crystal & space group & functional & remark & result \\
\hline
BiK$_2$Se$_4$Y & No. 10 & r2SCAN meta-GGA & doubtful & hole effective mass m$_h$* harmonically averaged over directions 0.937 mₑ \\
HfO$_6$Sc$_2$Sr & No. 164 & r2SCAN meta-GGA & doubtful & hole effective mass m$_h$* harmonically averaged over directions 1.821 mₑ \\
BaBiBrCa & No. 166 & DFT-LDA & doubtful & hole effective mass m$_h$* harmonically averaged over directions 1.255 mₑ \\
AsMgPPb & No. 24 & TASK & - & hole effective mass m$_h$* harmonically averaged over directions 0.267 mₑ \\
CdFO$_2$Sb & No. 11 & HLE17 & - & hole effective mass m$_h$* harmonically averaged over directions 1.112 mₑ \\
Al$_3$AsPSb & No. 156 & DFT (PBEsol) & - & hole effective mass m$_h$* harmonically averaged over directions 0.245 mₑ; Voigt–Reuss–Hill shear modulus 36.39 GPa; Hill-averaged Young's modulus 92.59 GPa; elastic constant C$_{11}$ 122.3 GPa; elastic constant C$_{12}$ 42.44 GPa \\
CdHg$_2$Te$_4$Zn & No. 8 & HSE06 hybrid DFT & - & hole effective mass m$_h$* harmonically averaged over directions 0.144 mₑ \\
Ge$_2$SSe$_2$Te & No. 8 & DFT-LDA & doubtful & hole effective mass m$_h$* harmonically averaged over directions 1.673 mₑ \\